Simulation summary

one Ar atom on free-standing monolayer 1H-WS2 with two S vacancies, one in each face and as close as they can be, at the transition state for passing through | r²SCAN+rVV10 (remark: bonds of the sheet break open; new bonds form within the sheet; an electronic state is unsure) | out-of-plane distance from the sheet's midplane: 0.00 angstrom | lateral distance from the defect center: 0.79 angstrom | AIM atomic charge q(Ar): -0.12 e | nearest-neighbour Ar(guest)–W(sheet) separation: 2.47 angstrom | in-plane dilation Δr of the opening, as the mean displacement of the closest atoms away from the guest: 0.77 angstrom | maximum displacement magnitude u_max among sheet atoms: 1.62 angstrom
one Cu atom on substrate-free graphene with a V6 hole (one C6 ring removed) and one H attached to each of its 6 rim atoms, where it lands | r²SCAN+rVV10 (remark: this method missed its lab check) | out-of-plane distance from the centre plane of the sheet: 1.95 angstrom
one Ti atom on free-standing monolayer h-BN with a four-atom hole (one N and its three neighbours) whose 6 rim atoms each carry one H, at the transition state for passing through | r²SCAN+rVV10 | out-of-plane distance from the centre plane of the sheet: 0.00 angstrom | Bader partial charge of titanium: 0.41 e | local magnetic moment on the Ti atom from Hirshfeld partitioning: 2.95 μ_B | net spin magnetization: 4 μ_B | shortest Ti-N distance: 2.25 angstrom | deformation energy of the sheet: 0.90 eV
one Ca atom on substrate-free monolayer 1H-MoS2 with a Mo-centred vacancy complex that includes all six S neighbours, three from each face, where it lands | r²SCAN+rVV10 (remark: this method missed its lab check) | out-of-plane distance from the centre plane of the sheet: 1.46 angstrom
Cu adatom on a free-standing 1T-TiS2 monolayer with a nearest-neighbour S divacancy across the layer, one vacancy in the top and one in the bottom face, at the transition state for passing through | r²SCAN+rVV10 | out-of-plane distance from the centre plane of the sheet: 0.00 angstrom | Bader partial charge of copper: 0.31 e | local magnetic moment on the Cu atom from Hirshfeld partitioning: 0.03 μ_B | net spin magnetization: 5 μ_B | shortest Cu-S distance: 2.19 angstrom | shortest Cu-Ti distance: 2.53 angstrom
one Mn atom on free-standing pristine monolayer 1T-ZrS2, at the transition state for passing through | r²SCAN+rVV10 | out-of-plane distance from the centre plane of the sheet: 0.00 angstrom | Bader partial charge of manganese: 0.78 e | local magnetic moment on the Mn atom from Hirshfeld partitioning: 3.58 μ_B | net spin magnetization: 3 μ_B | shortest Mn-S distance: 2.31 angstrom | shortest Mn-Zr distance: 2.60 angstrom
single lithium adatom on suspended monolayer PtSe2 (1T polytype) without defects, at the transition state for passing through | r²SCAN+rVV10 | out-of-plane distance from the centre plane of the sheet: 0.24 angstrom | Bader partial charge of lithium: 0.84 e | local magnetic moment on the Li atom from Hirshfeld partitioning: 0.03 μ_B | net spin magnetization: 1 μ_B | shortest Li-Se distance: 2.17 angstrom | shortest Li-Pt distance: 2.18 angstrom
one Pb atom on suspended single-layer 1H-WS2 with two vertically aligned S vacancies, one per face, at the transition state for passing through | r²SCAN+rVV10 | out-of-plane distance from the centre plane of the sheet: 0.00 angstrom | Bader partial charge of lead: -0.07 e | local magnetic moment on the Pb atom from Hirshfeld partitioning: 0.00 μ_B | net spin magnetization: 0 μ_B | shortest Pb-W distance: 2.54 angstrom | deformation energy of the sheet: 6.38 eV
one Fe atom on free-standing monolayer 1H-MoS2 with two S vacancies, one in each face and as close as they can be, where it lands | r²SCAN+rVV10 (remark: this method missed its lab check) | out-of-plane distance from the centre plane of the sheet: 1.81 angstrom
atomic argon (one atom) on a freestanding monolayer h-BN nanosheet with a single B-site vacancy, at the transition state for passing through | r²SCAN+rVV10 | out-of-plane distance from the sheet's midplane: 0.07 angstrom | lateral distance from the defect center: 0.13 angstrom | AIM atomic charge q(Ar): 0.14 e | nearest-neighbour Ar(guest)–N(sheet) separation: 2.18 angstrom | nearest-neighbour Ar(guest)–B(sheet) separation: 2.56 angstrom | in-plane dilation Δr of the opening, as the mean displacement of the closest atoms away from the guest: 0.17 angstrom
lone S atom on a substrate-free pristine SiO2 bilayer with a hexagonal lattice, where it lands | r²SCAN+rVV10 | out-of-plane distance from the sheet's midplane: 4.40 angstrom | AIM atomic charge q(S): 0.01 e | magnetic moment in the PAW sphere of S: 1.13 μB | nearest-neighbour S(guest)–O(sheet) separation: 3.22 angstrom | nearest-neighbour S(guest)–Si(sheet) separation: 3.91 angstrom | maximum displacement magnitude u_max among sheet atoms: 0.04 angstrom
one Sc atom on free-standing graphene with a Stone-Wales defect, at the transition state for passing through | r²SCAN+rVV10 | out-of-plane distance from the centre plane of the sheet: 0.36 angstrom | Bader partial charge of scandium: 1.76 e | local magnetic moment on the Sc atom from Hirshfeld partitioning: 0.05 μ_B | net spin magnetization: 1 μ_B | shortest Sc-C distance: 2.01 angstrom | deformation energy of the sheet: 8.50 eV
one Ru atom on free-standing monolayer 1T-TiS2 with two S vacancies, one in each face and as close as they can be, where it lands | r²SCAN+rVV10 (remark: this method missed its lab check) | out-of-plane distance from the centre plane of the sheet: 1.56 angstrom
one Co atom on free-standing pristine monolayer h-BN, at 4% biaxial tension, where it lands | r²SCAN+rVV10 (remark: this method missed its lab check) | out-of-plane distance from the centre plane of the sheet: 1.76 angstrom
one Li atom on free-standing monolayer h-BN with a single B vacancy whose 3 rim atoms are replaced by O, at the transition state for passing through | r²SCAN+rVV10 | out-of-plane distance from the centre plane of the sheet: 0.01 angstrom | Bader partial charge of lithium: 0.87 e | local magnetic moment on the Li atom from Hirshfeld partitioning: 0.18 μ_B | net spin magnetization: 1 μ_B | shortest Li-O distance: 1.65 angstrom | deformation energy of the sheet: 0.49 eV
one Sn atom on a perfect, vacancy-free 1H-WS2 ML sheet (freestanding), where it lands | r²SCAN+rVV10 (remark: this method missed its lab check) | out-of-plane distance from the centre plane of the sheet: 4.12 angstrom